Ti2Sn3 [Cmce] (r2SCAN structure, axes a < c < b) was studied in r2SCAN with spin–orbit coupling, where its product of bulk resistivity and electron mean free path for current along a, with constant mean free path equals 34.0 ×10⁻¹⁶ Ω m², its (ρ₀λ)_b, constant mean free path equals 60.3 ×10⁻¹⁶ Ω m², its resistivity–mean free path product for transport along c, constant-λ approximation equals 25.3 ×10⁻¹⁶ Ω m² and its resistivity-mean free path product ρλ in the constant-λ approximation (from the orientationally averaged conductivity) equals 35.1 ×10⁻¹⁶ Ω m².

A Ga atom (bonded to 5 O; 2.68 Å from the defect) at an O vacancy (charge +2; the missing O was bonded to 3 In; nearest metals In at 2.2 Å, In at 2.5 Å, Ga at 2.7 Å, Zn at 2.7 Å and Zn at 2.8 Å) in amorphous phase of In-Ga-Zn-O with 2:1:1 cation stoichiometry was studied in r2SCAN (remark: such values missed their lab check; a learned potential made the glass; includes a lasting rearrangement of the glass), where its nuclear quadrupole coupling constant C_Q of ⁷¹Ga equals 10.2 MHz and its electric-field-gradient (EFG) asymmetry η equals 0.60.